orthorhombic lithium calcium phosphide Li$_4$Ca$_3$P$_4$ in Immm; strained cells' levels (r2SCAN, without spin-orbit coupling); electron deformation potential 3.1 eV